Simulation summary

PET-MAD-S 1.6 (machine-learned potential) run on Zr3CN2 (10-10) (P-3m1), t_film = 5.6 Å finished: surface energy = 2.8 J/m²
HSE06@PBE run on InAlPSb (R3m), (11-20) surface, 6.4 Å film finished: ionization energy = 5.4 eV
PBE run on CdSnPBi (11-20) (R3m), t_film = 8.9 Å finished: ionization energy = 4.7 eV
PBE+U run on lithium tantalum vanadium oxide Li2TaVO6 (R3) finished: volume = 10 Å³ per atom
mBJ run on AlBNAs (P-6m2) finished: calculated band gap = 0.2 eV
r2SCAN run on lanthanum iridium germanide LaIrGe3 (I4mm) finished: density of states within about 0.2 eV of the Fermi level = 0.287 states/eV per atom
PBE+D3 run on Zn3S2Se (010) (Cc), t_film = 17.2 Å finished: calculated band gap = 2.3 eV
PBE run on InGaAlN3 (Cm), (010) surface, 14.7 Å film finished: electron affinity = 4.0 eV
LDA run on GeSSe (P3m1), two-dimensional (2D) nanosheet, 1L (remark: doubtful) finished: work function = 5.7 eV
MACE-MPA-0 (machine-learned potential) run on Y3ICl2, sheet finished: formation energy = -1.4 eV per atom
PBEsol run on Ir2Cu (I4/mcm), (101) surface, 8.8 Å film finished: mean distance to the nearest neighbour = 2.472 Å, distance between the film's outermost nuclei = 8.324 Å, shortest distance between two atoms = 2.397 Å
PBEsol run on Si6Ge5Sn (P3m1), neutral Ge vacancy (site 4 of 5), 36-atom cell finished: mean outward shift of the defect site's first shell of neighbours = -0.599 Å, largest shift of a host atom = 2.313 Å